Computed values

r2SCAN predicts that InGaAl2P3As (space group Cm) has a mean clamped-ion dielectric constant of 8.702 and a long-wavelength refractive index n∞ averaged over polarisation directions of 2.950.
PBEsol predicts that Pd3Mg2Sb (space group P-3m1, trigonal) has a ΔEf of -0.65 eV per atom.
r2SCAN+D3(BJ) gives VTiS2Se2 (space group P-3m1, trigonal) (remark: without LO-TO splitting) a highest-frequency Γ mode without LO–TO splitting of 402 cm^-1.
MS1 predicts that BiSb3Te4I4 (space group P3m1) (remark: doubtful: it includes the strain energy of another functional's geometry) has a ΔEf of -0.28 eV per atom.
r2SCAN predicts that Ba2CoZnN (space group P4/mmm) has a single-crystal elastic constant C33 of 230.5 GPa, a single-crystal elastic constant C44 of 21.98 GPa, a Hill-averaged Poisson ratio of 0.282, a longitudinal acoustic velocity (polycrystalline average) of 4.084 km s⁻¹, a polycrystalline shear wave velocity of 2.249 km s⁻¹ and a ΘD (elastic) of 260.0 K.
HSE06 gives NiB (space group Cmcm, orthorhombic) (remark: doubtful: it includes the strain energy of another functional's geometry) a ΔEf of -0.24 eV per atom. Experiment gives it a formation enthalpy of -46.4 kJ/mol (orthorhombic, 298 K).
LDA gives SrNi2F6 (space group P-31m) (remark: doubtful) a CBM effective mass of 4.95 mₑ.
SOGGA gives Sc3In2P2N3 (space group C2/m, monoclinic) (remark: doubtful: it includes the strain energy of another functional's geometry) an E_mix (ref. In2Sc3N5 and In2Sc3P5, both C2/m) of 200.2 meV per atom.
LDA gives Sn6STe5 (space group P-3m1, trigonal) (remark: without LO-TO splitting) a highest-frequency Γ mode without LO–TO splitting of 187 cm^-1.
PET-OMat-S (machine-learned potential) gives GaIn2Sc3N6 (space group P3m1, trigonal) (shear strain of +2.25% between the [1-100] and [0001] directions) an E_strained − E_unstrained of 1.230 meV per atom and a shearing stress (τ) of 1.179 GPa.
PBEsol predicts that CuNi2Ru (space group P-6m2, hexagonal) has a ΘD (elastic) of 451.1 K.
PBEsol gives Ti2CAs (space group R3m, rhombohedral) an electronic density of states near the Fermi level (within about 0.2 eV) of 0.593 states/eV per atom, an avg. Fermi velocity vF of 3.924 10⁵ m/s, a VRH shear modulus G of 78.49 GPa, an E_Hill of 205.1 GPa, a Drude plasma energy ħω_p averaged over directions of 4.655 eV and a free-carrier plasma energy in the ab plane of 4.411 eV.